Calculated properties

According to DFT-LDA, Sr substituting for Na in NaCrF6 in Fm-3m (1 in 4) (remark: doubtful: it includes the strain energy of another functional's geometry) has an energy of substitution of -4.69 eV.
At the SevenNet-l3i5 (machine-learned potential) level, fluorine on the nitrogen site (F_{N}) in MgSr3N in #166 (1 in 7) shows an energy of substitution of -4.85 eV.
At the GGA-PBEsol level, yttrium on the strontium site (Y_{Sr}) in AlTiSr2O6 in #225 (1 in 8) shows an energy of substitution of -2.75 eV.
According to GGA-PBEsol, Au substituting for Mg in Mg2Cd3STe4 in Cm (1 in 6) has an energy of substitution of 2.63 eV.
According to r2SCAN meta-GGA, antimony on the cadmium site (Sb_{Cd}) in CdCuAgSiS4 in #82 (1 in 4) has an energy of substitution of 2.61 eV.
According to MACE-MPA-0 (machine-learned potential), indium on the zinc site (In_{Zn}) in RhZnMgO4 in #74 (1 in 4) has an energy of substitution of -0.66 eV.
According to GGA-PBEsol, Na substituting for Ir in NbIr in P4/mmm (1 in 16) has an energy of substitution of 3.61 eV.
At the SOGGA level, lithium on the magnesium site (Li_{Mg}) (next to 12 Mg) in RuSc2Mg3 in #123 (1 in 27) (remark: doubtful: it includes the strain energy of another functional's geometry) shows an energy of substitution of -0.06 eV.